Simulation summary

## ordered Hf0.5Zr0.5Al [Amm2, #38]
r2SCAN results
states at the Fermi level: 0.55 per eV per atom

## ordered Hf0.5Ti0.5As [P-6m2, #187]
r2SCAN results
states at the Fermi level: 0.39 per eV per atom

## ordered Ba0.8Sr0.2Ag [P4/mmm, #123]
r2SCAN results
states at the Fermi level: 0.89 per eV per atom

## Hf3As [C2/c, #15]
r2SCAN results
states at the Fermi level: 0.50 per eV per atom